Simulation summary

Ba2Nb2O7 [Cmc2_1]
functional: r2SCAN meta-GGA
shear modulus G: 46.8 GPa
elastic modulus: 115 GPa
ν: 0.23
D_calc: 5.76 g/cm3
bulk modulus B: 54.0 GPa
AU: 2.7

Cu12Au3Ga [P4/mmm]
functional: r2SCAN meta-GGA
Cu 3d partial density of states at the Fermi level per eV per Cu atom: 0.10
Au 5d partial density of states at the Fermi level per eV per Au atom: 0.087
Ga 4s partial density of states at the Fermi level per eV per Ga atom: 0.12
Ga 4p partial density of states at the Fermi level per eV per Ga atom: 0.44

Sr2Ag6ZnGa [C2/m]
functional: r2SCAN meta-GGA
electronic DOS at the Fermi energy: 0.41 per eV per atom

K4BaP2S8 [Ibam]
functional: r2SCAN+rVV10
nearest-neighbour P–S distance: 2.03 angstrom
nearest-neighbour K–S distance: 3.18 angstrom
nearest-neighbour Ba–S distance: 3.19 angstrom

ScIr3Ge7 [R-3c]
functional: r2SCAN meta-GGA
formation energy: -0.40 eV per atom

Y4RhSe3 [Cmmm]
functional: r2SCAN meta-GGA
shear modulus G: 37.6 GPa
elastic modulus: 96.0 GPa
ν: 0.28
D_calc: 5.94 g/cm3
bulk modulus B: 71.5 GPa
AU: 0.54

FrBeF3 [Pnma]
functional: r2SCAN meta-GGA
electron DOS mass mde: 0.46 m₀
Nc at 300 K: 7.8e+18 cm⁻³
energy separation between the two lowest conduction bands: 1.09 eV
effective mass of a hole (m*h): 6.4 m₀
density of states effective mass of holes: 11 m₀
valence-band effective DOS at 300 K: 9.3e+20 cm⁻³

Hf2ZrIr [Cmcm]
functional: r2SCAN meta-GGA
theoretical band gap including spin-orbit coupling: 0.00 eV

LaAc(BO3)2 [C2/c]
functional: r2SCAN meta-GGA
volume per atom: 13.6 A^3/atom

HfGa3 [I4/mmm]
functional: r2SCAN meta-GGA
electronic DOS at the Fermi energy: 0.23 per eV per atom

MgNiIr2 [Cm]
functional: r2SCAN meta-GGA
CIE L*: 83
CIE a*: 1
b* (CIELAB color): 5
CIELAB chroma: 5

Rb2FeSnBr6 [Immm]
functional: HSE06 hybrid DFT
theoretical band gap: 2.60 eV